Simulation summary

An O atom (bonded to 1 Ga and 2 Zn; to 1 In, 1 Ga and 2 Zn without the defect; 2.90 Å from the defect) at an O vacancy holding one H (charge -1; as H on metal; the missing O was bonded to 2 In and 1 Ga; nearest metals Ga at 2.0 Å, In at 2.6 Å, In at 2.9 Å, Ga at 2.9 Å and Zn at 3.3 Å) in a-InGaZnO4 (low density, 5.53 g/cc) was studied in DFT-r2SCAN (remark: such values missed their lab check; a learned potential made the glass; metals trap two of the electrons, and in HSE06 such forms are almost never as stable as charge +1), where its quadrupole coupling C_Q of ¹⁷O equals -4.61 MHz and its field-gradient asymmetry η equals 0.73. Within DFT-r2SCAN, an O atom (bonded to 2 In and 1 Zn at 1.91 to 2.12 Å) in a-In–Ga–Zn–O with cation ratio In:Ga:Zn = 5:1:6 (sample 1, generated by quenching, no defect introduced) (remark: such values missed their lab check; a learned potential made the glass) is found to have a quadrupole coupling C_Q of ¹⁷O of 2.14 MHz and a field-gradient asymmetry η of 0.25.